## niobium sulfide Nb3S4 (No. 176), La dopant on a Nb site, x_La = 8.33%
HSE12s results
density of states within about 0.4 eV of the Fermi level: 0.215 states/eV per atom